Calculated properties

Formula; Space group; Theory; Spin splitting at the conduction edge in HSE06 [meV]; Rashba coefficient of the conduction edge in HSE06 [eV Å]
Ba2BiF4; R3m; HSE06 with spin-orbit coupling; 0.000; 0.00